{"formula": "reactant complex of the gas-phase reaction Si(CH3)3(N(CH3)2) + Si(NH2)(OSiH3)3 → Si(CH3)3(NHSi(OSiH3)3) + HN(CH3)2", "case": "singlet; second reactant: a molecular model of an amino group on oxide; surface modeled: silicon oxynitride", "xc": "ωB97X-D3(BJ)", "H-N bond distance (bond that forms during the reaction) [angstrom]": 2.07, "H-N MBO (bond formed on reaction)": 0.04}
{"formula": "wz-AlN:Be,Zr with 4.17% Be and 4.17% Zr as percentages of all cation sites", "case": "stress-free, one quasi-random Al44Be2Zr2N48 cell", "xc": "r2SCAN+rVV10", "remark": "the same calculation in HSE06 missed its lab check", "calculated band-gap energy (counting any defect levels) [eV]": 4.21}
{"formula": "AlMe3 adsorbed on bare cubic TaN(100), distorted", "case": "coverage 0.65 per nm², intact", "xc": "rev-vdW-DF2", "remark": "the same calculation in r2SCAN+rVV10 missed its lab check; the thin slab distorts; the surface is metastable, as it has a lower form", "E(adsorbate/surface) − E(surface) − ½E(Al2Me6) [eV]": -1.61}
{"formula": "bare W(110) surface", "case": "reaction PC4H11O3* → PC4H10O2* + HO* at a full inhibitor layer of butylphosphonic acid (bound by BuPO3H2 → PC4H10O3* + ½ H2; 5.4 per nm²), 1.48 nm² cell", "xc": "transition-state theory on optB88-vdW//r2SCAN+rVV10", "remark": "r2SCAN+rVV10 missed its lab check on layers' densities and losses; an unconfirmed saddle; other bonds change too; the initial surface has a lower form; with estimated vibrations", "Arrhenius E_a of the forward reaction at 250 °C [eV]": 0.67, "log10(k_f/s⁻¹) at 250 °C": 7.3, "log10 of the site-normalized forward reaction rate in s⁻¹ at 250 °C, treating the reaction as irreversible": 7.3}
{"formula": "cubic InP", "sg": "No. 216", "case": "substitutional As on the P site at the (111) intrinsic stacking fault, charge 0", "xc": "r2SCAN (VASP)", "Bader charge of As at the site nearest the fault plane [e]": -0.8, "minimum As–In separation for the site nearest the fault plane [angstrom]": 2.631, "off-site shift Δr(As) at the site closest to the fault [angstrom]": 0.01, "QTAIM charge of As at a site remote from the fault [e]": -0.7, "distance from As to its nearest In neighbor in the bulk-like region far from the fault [angstrom]": 2.630, "off-center displacement of As far from the fault [angstrom]": 0.01}
{"formula": "a single Mo adatom at a close-packed step, with Ni in every second site of its edge, of Mo(110)", "xc": "transition-state theory on r2SCAN+rVV10 with PBEsol's prefactor", "remark": "this method missed its lab check on barriers; the adatom is metastable, as it's lower once it enters or rearranges the surface; the slab's magnetism may be an artefact; the added element's arrangement is assumed; the prefactor is assumed, and may be tenfold off", "interlayer mass-transport rate per path, exchange mechanism, downward, at 25 °C [s⁻¹]": 1e+09, "interlayer mass-transport rate per path, exchange mechanism, downward, at 100 °C [s⁻¹]": 4.7e+09, "interlayer mass-transport rate per path, exchange mechanism, downward, at 250 °C [s⁻¹]": 2.7e+10, "interlayer mass-transport rate per path, exchange mechanism, downward, at 400 °C [s⁻¹]": 7.1e+10}
{"formula": "O-deficient monoclinic HfO2 (P21/c) with 1.56% of O sites vacant and uncompensated", "case": "clamped to the polar phase's (111) plane at +2% biaxial strain, in its own lowest orientation, Hf32O63 cell", "xc": "DFT-PBEsol", "remark": "not checked against measurements", "min(a_pc, b_pc, c_pc) [angstrom]": 4.922, "intermediate axis length of the pseudocubic unit cell [angstrom]": 5.084, "longest pseudocubic lattice constant [angstrom]": 5.303}
{"formula": "rutile TiO2", "case": "(110) film strained 25% of the way to the lattice of RuO2, space group Cmmm", "xc": "r2SCAN+rVV10", "remark": "not checked against measurements; its symmetry isn't settled", "ΔE_strain relative to the unstrained structure [meV per formula unit]": 6.9, "average in-plane stress (tensile positive) [GPa]": 1.9, "in-plane strain ε_a imposed through the basal lattice constant (tensile > 0) [%]": -0.64, "in-plane epitaxial strain applied through c (positive for tension) [%]": 1.32}
{"formula": "tetragonal Ni2CaP2", "sg": "No. 139", "xc": "TASK", "remark": "not checked against measurements", "total Fermi surface area, summed over both spins [Å⁻²]": 24.9, "Fermi velocity averaged over the Fermi surface [×10⁵ m/s]": 5.65, "electronic density of states at the Fermi energy, N(E_F) [states/(eV atom)]": 0.396}
{"formula": "gas-phase ClO homolysis to O and Cl", "xc": "B2GP-PLYP-D3(BJ)//ωB97X-D3(BJ)", "remark": "not checked against measurements", "BDE at 0 K [eV]": 2.52}
{"formula": "fluorinated monoclinic ZrO2(-111), with 18.0 F per nm²", "case": "reaction Zr(C2H5)* + F* + C2H6(g) → Zr(C2H5)2* + HF(g) at a top Zr atom (originally bonded to already come out onto the surface, 6.4 Å from its site, and has 6 F), in a rebuilt form of the surface, 1.33 nm² cell", "xc": "rev-vdW-DF2//r2SCAN+rVV10", "remark": "not checked against measurements; includes a rearrangement of the surface; the surface has many rebuilt forms, and lower ones may exist; the surface is metastable, as it has a lower form", "energy change on ligand uptake [eV]": 2.36}
{"formula": "gaseous Ta(NEtMe)3⁻", "case": "doublet, anion of: tris(ethylmethylamido)tantalum", "xc": "ωB97X-D3(BJ)", "remark": "the ion is at best metastable", "length of the shortest bond between central Ta and ligand N [angstrom]": 2.011, "longest Ta–N distance from the central atom to a ligand [angstrom]": 2.052, "smallest nitrogen–tantalum–nitrogen angle [degrees]": 104, "largest nitrogen–tantalum–nitrogen bond angle [degrees]": 138}
{"formula": "SiClF3(ads) → SiClF2(ads) + F(ads) on Si-terminated PtSi(011) (axes b < a < c)", "xc": "optB88-vdW//rev-vdW-DF2", "remark": "not checked against measurements", "energy change of the surface reaction, each species adsorbed on its own [eV]": -1.10}
{"formula": "aminated monoclinic HfO2(001), with 3.8 bridging NH2 and 3.8 bridging OH per nm²", "case": "reaction NH2* + aniline → NHPh* + NH3, 1.06 nm² cell", "xc": "optB88-vdW//r2SCAN+rVV10", "remark": "r2SCAN+rVV10 missed its lab check on barriers; the slab has a lower form", "transition-state energy relative to the adsorbed state [eV]": 0.89, "saddle-point energy relative to the isolated reactants [eV]": -0.10}
{"formula": "amorphous InGaZnO4 (cooled at 270 K/ps)", "case": "In atom (bonded to 5 O; 3.55 Å from the defect) at an O vacancy (charge 0; the missing O was bonded to 2 In and 1 Ga; nearest metals Ga at 1.6 Å, In at 1.7 Å, In at 2.5 Å, In at 3.5 Å and In at 3.5 Å)", "xc": "HSE06 on r2SCAN geometries", "remark": "such values missed their lab check, which had only other elements; a learned potential made the glass", "¹¹⁵In NQCC (C_Q) [MHz]": 179}
{"formula": "alpha-Ga2O3", "sg": "R-3c", "case": "interstitial H, charge +1, no free-carrier scattering, 1e20 defects/cm³, averaged over directions", "xc": "PBEsol (partly with r2SCAN force constants) + T-matrix and Boltzmann transport", "remark": "the same calculation in r2SCAN missed its lab check on dopants that give free carriers; the defect's scattering is probably a little low", "phononic thermal conductivity k_ph at 200 K [W m⁻¹ K⁻¹]": 23.7, "phononic thermal conductivity k_ph at 400 K [W m⁻¹ K⁻¹]": 10.4, "phononic thermal conductivity k_ph at 600 K [W m⁻¹ K⁻¹]": 6.88}
{"formula": "diamond (C)", "case": "Cu(C) center, charge -1, 2 unpaired electrons", "xc": "hybrid DFT (HSE06)", "remark": "rough, as its spin state depends on the k-points", "minimum copper–carbon separation r_min [angstrom]": 1.75, "spring constant for stretching between copper and the closest carbon atom [eV/Å²]": 25.7, "2nd to 4th shortest Cu–C interatomic distance [angstrom]": 1.78, "Cu–C stretching force constant for the 2nd to 4th nearest C atoms [eV/Å²]": 20.3}
{"formula": "cubic Cu", "sg": "No. 225", "case": "freestanding (111) thin film (t = 3.92 nm), 19 atomic layers, 300 K, current along [10-1]", "xc": "RPBE on rescaled r2SCAN geometries", "remark": "not checked against measurements", "ballistic conductance per width G/W at -0.2 eV relative to the Fermi level [G₀/nm]": 56.4, "ballistic conductance per width G/W at -0.1 eV relative to the Fermi level [G₀/nm]": 57.0, "ballistic conductance per width G/W at +0.1 eV relative to the Fermi level [G₀/nm]": 57.8, "ballistic conductance per width G/W at +0.2 eV relative to the Fermi level [G₀/nm]": 58.0}
{"formula": "Nb(110) with its terrace covered by 3.3 F per nm²", "case": "etch step *NbF + *F → NbF2(g) (the Nb is an adatom, and takes F from the terrace), 1.23 nm² cell", "xc": "r2SCAN+rVV10", "remark": "not checked against measurements; the open-shell product is less sure", "reaction energy with the separated products as the final state [eV]": 4.21, "energy of the desorbed gaseous product relative to its adsorbed state [eV]": 3.56, "desorption energy of the gaseous product from its lowest adsorbed form found [eV]": 4.49}
{"formula": "the gas-phase dissociation ZnMe(nPr) → ZnMe + nPr", "xc": "PBE0-D3(BJ)//ωB97X-D3(BJ)", "remark": "not checked against measurements", "BDE at 0 K [eV]": 2.77}
{"formula": "In at the Cu(111)/3C-SiC(111) coincidence interface with Si-terminated SiC", "case": "one solute atom per 0.72 nm², matched at 13:9 surface cells, rotated by 13.9°, SiC strained by -1.4% and -1.4%", "xc": "DFT (r2SCAN)", "remark": "this method missed its lab check; an idealized interface, with no sites tried inside the SiC; the conductor would break within itself first; includes a transfer of charge that parted faces wouldn't have", "effect of solute on work of separation, per solute atom, Rice-Wang (positive = cohesion-enhancing, negative = embrittling), SiC-side fracture surface carrying the solute [eV]": -1.56, "solute-induced change in the work of separation per unit area, with the solute left on the SiC fracture surface [J/m²]": -0.35}
{"formula": "NiCl2 adsorbed on Si-terminated NiSi2(111)", "xc": "optB88-vdW//rev-vdW-DF2", "remark": "the same calculation in rev-vdW-DF2 missed its lab check on binding energies", "Gibbs adsorption energy within the harmonic approximation at 200 °C and 10 Pa [eV]": -1.93, "Gibbs adsorption energy within the harmonic approximation at 300 °C and 10 Pa [eV]": -1.68, "Gibbs adsorption energy within the harmonic approximation at 400 °C and 10 Pa [eV]": -1.43}
{"formula": "reaction GeH2(OH)(g) + e⁻ → GeH(OH)(g) + H⁻(g)", "xc": "CCSD(T)//ωB97X-D3(BJ)", "remark": "not checked against measurements", "thermodynamic threshold energy at 0 K [eV]": 1.06}
{"formula": "an isolated pair of neutral Ar atoms", "case": "lowest electronic state found, spin-unrestricted", "xc": "scalar-relativistic CCSD(T)", "remark": "less sure, as one determinant describes the pair poorly; unlike r2SCAN's", "number of excess majority-spin electrons at a distance of 0.3 Å": 0.00, "number of excess majority-spin electrons at a distance of 1 Å": 0.00}